HSE gives HgAl4Sb4S (space group R3m, rhombohedral) a calculated smallest direct gap of 1.001 eV and a hole mass (harmonic mean over directions) of 0.210 m_e.